DFT results

Task: estimate the HSE06 result for monoclinic Ag2InF6 (P2_1/c).
Answer: calculated bandgap Eg for a single spin orientation 4.30 eV

Q: What does r2SCAN give for Ba4SrAg (P21/m) (remark: elastically unstable)?
A: The elastic constant C46 is 3.6 GPa.

Task: estimate the HSE06 result for monoclinic Mg2NiWO6 (P2_1/c).
Answer: calculated VBM–CBM gap 4.0 eV

Q: What does r2SCAN+U+rVV10 shifted to the HSE06 gap give for rhombohedral CsCo2PuBr8 (R-3)?
A: The refractive index in the long-wavelength limit is 1.81, the high-frequency dielectric constant is 3.26, the refractive index at a wavelength of 589 nm is 1.84, the birefringence Δn at long wavelengths is 0.030, the birefringence Δn at 589 nm is 0.036 and the νd is 32.

Task: estimate the r2SCAN+rVV10 result for triclinic C20H20N4O6S2 (P-1).
Answer: effective hole mass 9° away from the [110] direction 9.8 m_0 and effective hole mass 18° away from the [1−10] direction 11 m_0

Task: estimate the r2SCAN result for trigonal RbLiNbF6 (P-31c).
Answer: mean atoms-in-molecules (AIM) charge on Rb 0.94 e, mean atoms-in-molecules (AIM) charge on Li 0.92 e, mean atoms-in-molecules (AIM) charge on Nb 2.71 e and mean atoms-in-molecules (AIM) charge on F -0.76 e

Q: What does r2SCAN give for rhombohedral Sr4RhO6 (R-3c)?
A: The average volume of strontium atoms by Bader partitioning is 16.5 Å3, the average volume of rhodium atoms by Bader partitioning is 10.8 Å3 and the average volume of oxygen atoms by Bader partitioning is 14.2 Å3.

Q: What does r2SCAN give for orthorhombic ZrRh2 (Pnma)?
A: The first-neighbor distance r(Zr–Rh) is 2.68 Å.

Task: estimate the r2SCAN result for monoclinic Cu2Au6Zn (C2/m).
Answer: lightness (L*) 85, a* 5, CIE 1976 b* coordinate 16 and CIE 1976 a,b chroma 17

Q: What does r2SCAN give for trigonal Sc2C (P-31m)?
A: The 400–700 nm absorption cross section per volume of a sphere in water in the small-particle limit is 19 μm²/μm³ and the 700–1350 nm absorption cross section per volume of a sphere in water in the small-particle limit is 6.1 μm²/μm³.

Q: What does r2SCAN+rVV10 give for Rb2CaCdAs2 (P-4m2)?
A: The volume per atom is 31 Å³/atom.

Q: What does r2SCAN give for trigonal SnV2O6 (P-31m)?
A: The first-neighbor distance r(V–O) is 1.92 Å and the first-neighbor distance r(Sn–O) is 2.07 Å.

Task: estimate the r2SCAN+U result for orthorhombic Lu2PuO6 (Immm).
Answer: calculated smallest direct band-gap energy Eg,dir 0.63 eV and calculated band gap including spin-orbit coupling 0.39 eV

Q: What does r2SCAN give for Pd4Au3Sn (I4/mmm)?
A: The density of states at the Fermi energy including spin-orbit interaction is 0.37 per eV per atom.

Q: What does r2SCAN give for Rh4Si3P (Pm)?
A: The modulus of elasticity in shear is 103 GPa, the Young's modulus E is 264 GPa, the Poisson's ratio (μ) is 0.28, the mass per unit volume is 7.91 g/cm3, the bulk modulus of elasticity is 201 GPa and the A^U is 0.38.

Task: estimate the r2SCAN result for TaRhIr2 (P4/mmm).
Answer: real permittivity ε′ at 633 nm 23 and imaginary dielectric function ε2(633 nm) 28

Task: estimate the r2SCAN + SOC result for cubic KAlO2.
Answer: spin splitting ΔEVB 0.00 meV, k-linear spin-splitting coefficient of the valence band 0.00 eV Å, energy separation of the spin-split conduction bands 0.00 meV and spin-splitting parameter α of the conduction band 0.00 eV Å

Task: estimate the r2SCAN result for tetragonal CaLa2S4 (I-42d).
Answer: mean atoms-in-molecules (AIM) charge on Ca 1.53 e, mean atoms-in-molecules (AIM) charge on La 1.91 e and mean atoms-in-molecules (AIM) charge on S -1.34 e

Task: estimate the r2SCAN result for LaPt (Pnma).
Answer: free-carrier plasma frequency 3.58 eV, vF,rms 4.71 ×10⁵ m/s, interconnect figure of merit ρλ 18.8 ×10⁻¹⁶ Ω m², plasma frequency along the direction where it is lowest 2.99 eV, Drude plasma energy (maximum over directions) 4.03 eV and figure of merit ρλ along the optimal transport axis 14.5 ×10⁻¹⁶ Ω m²

Q: What does r2SCAN give for orthorhombic TiIr3Zn2 (Cmmm)?
A: The imaginary part of the dielectric constant due to interband transitions at 3 eV is 24 and the imaginary part of the dielectric constant due to interband transitions at 5 eV is 9.5.

Q: What does r2SCAN+U give for rhombohedral MnFe3Sn2(PO4)6 (R3)?
A: The density of states effective mass for electrons is 18 m_0, the effective conduction band density of states (300 K) is 1.9e+21 cm^-3, the spacing of the two lowest conduction bands in the spin channel of the CBM is 0.07 eV, the spin splitting between the conduction band edges is 0.06 eV, the hole DOS effective mass is 17 m_0 and the effective density of states at the valence band edge at 300 K is 1.7e+21 cm^-3.

Q: What does r2SCAN give for tetragonal Nb5Ga2As (I4/mcm)?
A: The lightness (L*) is 77, the a* is 1, the CIE 1976 b* coordinate is 1 and the CIE 1976 a,b chroma is 2.

Task: estimate the r2SCAN result for orthorhombic Ag2HgSiSe2S2 (Fmm2).
Answer: non-SOC r2SCAN band gap 0.44 eV

Task: estimate the r2SCAN result for trigonal PbBiOsO6 (P-31c).
Answer: mean Os spin magnetic moment including the spin polarization it induces 0.99 Bohr magnetons

Q: What does r2SCAN give for monoclinic KAg2IrF8 (P2/m)?
A: The average volume of potassium atoms by Bader partitioning is 18.1 Å3, the average volume of silver atoms by Bader partitioning is 18.5 Å3, the average volume of iridium atoms by Bader partitioning is 12.1 Å3 and the average volume of fluorine atoms by Bader partitioning is 13.7 Å3.

Q: What does r2SCAN give for CaScAg6 (C2/m)?
A: The Ca-site Vzz is 0.99 ×10²¹ V/m², the asymmetry parameter η of the Ca EFG tensor is 0.72, the magnitude of e²qQ/h at the Ca site is 0.977 MHz, the highest nuclear quadrupole resonance frequency of calcium is 0.198 MHz, the Sc-site Vzz is 1.28 ×10²¹ V/m² and the asymmetry parameter η of the Sc EFG tensor is 0.06.

Task: estimate the r2SCAN + SOC result for monoclinic CaPb2(BO3)2 (C2/m).
Answer: r2SCAN Eg w/ SOC 2.42 eV

Q: What does r2SCAN give for tetragonal Cs2AmF8 (I4/mmm)?
A: The electron band mass is 24.00 m_0.

Task: estimate the r2SCAN result for the Mössbauer signal from 121Sb nuclei in hexagonal Pd2SbTe (P-6m2).
Answer: Sb Mössbauer isomer shift with respect to InSb -1.61 mm/s, Sb Mössbauer quadrupole coupling constant e²qQ -4.51 mm/s, Sb-site Vzz 10.3 ×10²¹ V/m² and asymmetry parameter η of the Sb EFG tensor 0.00

Task: estimate the r2SCAN result for monoclinic RaYF5 (C2/c).
Answer: Ra-site Vzz 10.5 ×10²¹ V/m², asymmetry parameter η of the Ra EFG tensor 0.90, Y-site Vzz -5.12 ×10²¹ V/m² and asymmetry parameter η of the Y EFG tensor 0.79

Q: What does r2SCAN+rVV10 give for trigonal MgHg4S5 (P3m1)?
A: The density of states effective mass for electrons is 0.060 m_0, the effective conduction band density of states (300 K) is 3.7e+17 cm^-3, the energy offset of the second conduction band from the first is 0.51 eV, the hole effective mass mh* is 1.1 m_0, the hole DOS effective mass is 1.4 m_0 and the effective density of states at the valence band edge at 300 K is 4.2e+19 cm^-3.

Q: What does r2SCAN+U give for monoclinic CuMn2F9 (C2/m)?
A: The volume per atom is 14 Å³/atom.